Calculations on a (100) slab of tetragonal PtAu3 intermetallic (I4/mmm) (t_film = 4.1 Å) with r2SCAN yield a mean NN distance of 2.781 Å, a vertical distance between the film's topmost and bottommost nuclei of 2.708 Å and a minimum distance between any two atoms of 2.754 Å.

Calculations on a Mn-for-Ge substitution (Mn_Ge) in cubic indium germanate (Fd-3m) (1 out of 8) with r²SCAN+rVV10 (remark: doubtful: it includes the strain energy of another functional's geometry) yield a substitution energy E_sub of -0.63 eV.

With HSEsol, we obtain for the rhombohedral Hf2CSn (11-20) surface (R3m) (t_film = 6.6 Å) a calculated VBM–CBM gap of 0.00 eV.

Calculations on a (110) slab of tetragonal Zr2AuAg intermetallic (P4mm) (t_film = 7.4 Å) with PET-OMAD-S (machine-learned potential) yield a γ_surf of 1.55 J/m^2.